o-HfO2 in Pca2_1, defect pair of the O self-interstitial and Hf-site Ti, charge -1, spin 1/2, about C1 symmetry, nucleus: Ti with 7 O at 1.86 to 2.44 Å, part of the defect, 2.96 Å from the atom with the most spin | DFT-HSE06 (remark: transition-metal guests' couplings missed their lab check; this charge is never the stable one; the electron may be partly the host's own) | ⁴⁷Ti Fermi contact term a_iso: 2.02 MHz | dipolar hyperfine constant T for ⁴⁷Ti (A∥ = a_iso + 2T): 0.17 MHz
anatase TiO2 in I41/amd, Mn on Ti's site, charge 0, spin 3/2, about D2d symmetry, nucleus: Ti with 6 O at 1.91 to 1.99 Å, 3.02 Å from the atom with the most spin, mean of 4 alike | DD-PBE0 on HSE06 geometries (remark: hardly checked against measurements for such a metal) | ⁴⁷Ti Fermi contact term a_iso: -1.41 MHz | dipolar hyperfine constant T for ⁴⁷Ti (A∥ = a_iso + 2T): -0.24 MHz
2H-AlN, defect pair of Al-site Ti and N-site O, charge +1, spin 1/2, about Cs symmetry, nucleus: Ti with 3 N at 1.94 to 2.07 Å and 1 O at 2.10 Å, part of the defect and with the most spin | PBEsol on HSE06 geometries (remark: transition-metal guests' couplings missed their lab check; much of the isotropic part may be the PAW potential's error; the orbital term is left out, and may be large) | ⁴⁷Ti Fermi contact term a_iso: 29.2 MHz
4H-CSi, defect pair of Si-site Ti and Si-site Ga, 4H polytype, charge 0, spin 1/2, on the hexagonal site of Si and the quasi-cubic site of Si, about Cs symmetry, nucleus: Ti with 4 C at 1.97 to 2.01 Å, part of the defect, 3.7 Å from the atom with the most spin | PBEsol on HSE06 geometries (remark: transition-metal guests' couplings missed their lab check; probably depends on the cell's size) | ⁴⁷Ti Fermi contact term a_iso: 0.17 MHz | dipolar hyperfine constant T for ⁴⁷Ti (A∥ = a_iso + 2T): -0.11 MHz
MgO in Fm-3m, defect pair of Mg-site Ti and Mg-site Ga, charge -1, spin 1, about C2v symmetry, nucleus: Ti with 6 O at 2.16 to 2.28 Å, part of the defect and with the most spin | DD-PBE0 on HSE06 geometries (remark: transition-metal guests' couplings missed their lab check; much of the isotropic part may be the PAW potential's error; the orbital term is left out, and may be large) | ⁴⁷Ti Fermi contact term a_iso: 38.2 MHz
tetragonal SrTiO3 in I4/mcm, Al on Ti's site next to F on O's site, charge +1, spin 1/2, on the O site with 4 Sr and 2 Ti at a mean 2.49 Å, about C1 symmetry, nucleus: Ti with 6 O at 1.85 to 2.18 Å, 2.18 Å from the atom with the most spin | r2SCAN on HSE06 geometries (remark: some of the distortion may be the host's own; in a test radical the isotropic part was over 25% off the all-electron value) | ⁴⁷Ti Fermi contact term a_iso: 1.65 MHz | dipolar hyperfine constant T for ⁴⁷Ti (A∥ = a_iso + 2T): -0.19 MHz